{"compound": "dried amorphous SiO2, with strained, exposed Si and 1.4 free OH per nm²", "system": "surface Si atom (bonded to 4 O, and to N of the adsorbate; 1.0 Å below the adsorbate-free surface's top heavy atom) beside intact adsorbed ZrCp(NMe2)3, coverage 0.69 per nm²", "method": "r2SCAN+rVV10", "remark": "one small patch, and a learned potential made the glass; the surface is metastable, as it has a lower form; partly dissociated, with a bond stretched by over 18%; at best metastable, as a reacted form is lower", "minimum bond distance r_min(Si–O) [Å]": 1.67, "Si-O bond length (max) [Å]": 1.77, "surface–adsorbate Si–N bond length [Å]": 1.87}